Simulation summary

3C-carborundum [F-43m], Si_C defect, 3C polytype, charge +1, spin 1/2, about Cs symmetry, nucleus: Si with 4 Si at 2.16 to 2.24 Å, part of the defect and with the most spin by hybrid DFT (HSE06) (remark: the isotropic part lacks core polarization) -> eigenvalue of A(²⁹Si) closest to zero 43.1 MHz, ²⁹Si principal hyperfine coupling constant (intermediate in magnitude) 43.4 MHz, largest-magnitude principal component of A(²⁹Si) -85.8 MHz